DFT results

crystal  case  method  remark  ΔBE(Al 2p3/2) vs. the substrate peak [eV]
clean amorphous Al2O3 surface  surface Al atom (bonded to 5 O; 2.4 Å below the adsorbate-free surface's top heavy atom) beside reacted BCl3 (split into BCl2 (on Al and O) and Cl (on Al)), coverage 0.90 per nm²  PBEsol ΔSCF on r²SCAN+rVV10 geometries  its lab check passed, but had no case like this; one small patch, and a learned potential made the glass; other products may be lower  0.06